Simulation summary

* InGaZnO₄ in a low-density amorphous state at 5.53 g/cm³, Ga atom (bonded to 4 O; 2.79 Å from the defect) at interstitial H (charge -1; as H on metal; nearest metals Zn at 1.8 Å, In at 1.9 Å, Zn at 2.5 Å, Ga at 2.8 Å and In at 3.1 Å): r2SCAN (remark: not checked against measurements; a learned potential made the glass; usually not the lowest form at this charge; without the cell's charged background, about 0.2 eV higher per unit of positive charge; with the core hole its sign may differ) initial-state Ga 1s binding-energy shift (relative to its element's mean in the defect-free film) -0.24 eV, initial-state Ga 1s binding-energy shift (relative to the same atom without the defect) -0.21 eV